compound, symmetry, system, functional, remark, result
Ca4AsS2Cl, I4/mmm, -, r²SCAN+D3(BJ), -, volume 24 Å³ per atom
Cd5PbSSe5, "R3, rhombohedral", -, PBEsol, -, theoretical smallest direct gap 1.102 eV
Ga4As3Sb, "I-42m, tetragonal", -, PBEsol, -, volume 24 Å³ per atom
VZrCN, I41md, -, HSE06, doubtful: it includes the strain energy of another functional's geometry, formation energy -1.0 eV per atom
strontium orthogermanate, "P21/c, monoclinic", -, PBEsol, -, static dielectric constant 13
HfZrSi, P63/mmc, -, HSE06, -, theoretical band gap 0.0 eV
CdHgZn2S4, "Cm, monoclinic", "+1.5% uniaxial strain along [010], other dimensions held", AM05, -, theoretical smallest direct gap 0.953 eV
PtAu2Cu, "Cmmm, orthorhombic", -, LDA, -, volume 15 Å³ per atom
Hf2InN2, "P2/m, monoclinic", -, LDA, doubtful: the cell and its end members may not have kept one structure, energy of mixing from In3N2 and Hf3N2 in the R-3m structure -161.6 meV/atom
Cs2MgI4, "I4/mmm, tetragonal", -, PBEsol, -, formation energy -1.5 eV per atom
Li3TaSe2Te2, "Cmm2, orthorhombic", -, HSE06, -, density 3.783 g/cm³; mean distance to the nearest neighbour 2.528 Å; lattice constant a 8.824 Å; lattice constant b 9.461 Å; lattice constant c 6.467 Å; mean distance from the Ta site to its 4 nearest neighbours 2.503 Å
Zn6SeTe5, "P-4m2, tetragonal", -, r2SCAN, -, mean electron effective mass 0.12 electron masses
GaBAs2, "P-4m2, tetragonal", at 9 GPa, r2SCAN, -, theoretical smallest direct gap 0.803 eV
Cu2ZnIn2Se3S2, "Cm, monoclinic", -, SCAN+rVV10, -, theoretical band gap 0.2 eV
LiAu2SbS4, "I-4, tetragonal", -, r2SCAN, -, volume 23 Å³ per atom
BaMo2O4, Cmcm, -, PET-OMat-S (machine-learned potential), doubtful: it relaxed to a cell whose proportions differ from the given one's by over 8%, volume 14 Å³ per atom
ScNiSi, P-62m, -, r2SCAN, -, resistivity from phonons at 300 K (in the basal plane) 31.98 μΩ cm; resistivity from phonons at 300 K (along c) 18.74 μΩ cm; electron-phonon coupling constant λ 0.251; electrons' mean free path at 300 K 9.221 nm
α-arsenic(III) telluride, "C2/m, monoclinic", -4.5% uniaxial strain along [001], LDA, -, lowest optical phonon at the zone centre (negative if imaginary) 49.53 cm⁻¹
WMoRu2, "P4/mmm, tetragonal", -, PBEsol, -, bulk modulus 318 GPa
Y3LuB4, "Cm, monoclinic", -, PET-OMAD-S (machine-learned potential), -, volume 17 Å³ per atom
Ni6CoSb, "P-6m2, hexagonal", -, PBEsol, -, bulk modulus 209 GPa
Cu2CrBr6, "R-3, rhombohedral", on the lattice of Cu2MoBr6, LDA, -, density of states within about 0.2 eV of the Fermi level 1.105 states/eV per atom; spin polarisation near the Fermi level 60.60 %; largest spin moment on one atom 2.635 μB
FrYTe2, "P63/mmc, hexagonal", -, r²SCAN+SOC, -, volume 41 Å³ per atom
Ag2HfBr6, "P-31m, trigonal", -, DD-r²SCANH, -, theoretical band gap 4.4 eV